Simulation summary

CsGdCo4Si4 (space group P4/mmm) by DFT-r2SCAN → volume 18 Å³/atom
triclinic V$_2$W$_2$O$_{11}$ (space group P$\bar{1}$, #2), (10$\bar{1}$) face by r2SCAN+rVV10 (remark: a learned potential puts a cut that couldn't be used 0.18 J/m² lower) → semilocal ionisation energy 8.23 eV, semilocal electron affinity 6.81 eV
Ca23GeSb8(BO3)8 (space group P3) by r2SCANh → calculated band gap with spin-orbit coupling 1.43 eV, density 3.45 g/cm³, energy above competing phases 31 meV/atom
hexagonal CsZr$_3$N$_4$ (space group P6$_3$/mmc, #194) by r2SCAN+rVV10 → formation energy -1.6 eV/atom
ZnSiN2 (space group I-42d) by r2SCAN, harmonic → lowest optical phonon at Γ (negative if imaginary) by r2SCAN 185 cm⁻¹, highest phonon at Γ without the LO shift by r2SCAN 894 cm⁻¹, lowest phonon among the waves that double the cell (negative if imaginary) by r2SCAN 139 cm⁻¹, most imaginary phonon (negative, or 0 if there is none) by r2SCAN 0 cm⁻¹, top of the phonon spectrum by r2SCAN 1020 cm⁻¹, mean phonon frequency by r2SCAN 503 cm⁻¹
NaB13C2 (space group Imma) by DFT-r2SCAN → bulk modulus 208 GPa
orthorhombic TaReBe (space group Cmcm, #63), (021) face by DFT-r2SCAN → adsorption energy of whole CH4 in r2SCAN -0.34 eV
TlAg2Zn2(AsO4)3 (space group C2/c), (110) surface by DFT-r2SCAN → surface energy 0.6 J/m2
orthorhombic ordered LiY$_7$Sn$_{0.5}$Si$_{7.5}$ (space group Pmm2, #25) by DFT-r2SCAN → volume 22 Å³/atom
CsSc3S4 (space group R-3m) by r2SCAN+rVV10 → formation energy -2.1 eV/atom
orthorhombic Sc$_2$Hf$_2$ZrGe$_3$ (space group Cmcm, #63) by DFT-r2SCAN → volume 19 Å³/atom
monoclinic Li$_7$Ag$_2$As$_3$ (space group Cc, #9) by r2SCAN+rVV10 → net magnetic moment 0.0 μB/atom